{"formula": "MnFeOsIr2", "sg": "I4mm", "xc": "r²SCAN", "modulus of rigidity (G) [GPa]": 158, "Young's modulus [GPa]": 385}
{"formula": "LiMo3B8", "sg": "C2/m", "xc": "r²SCAN", "modulus of rigidity (G) [GPa]": 188, "Young's modulus [GPa]": 458}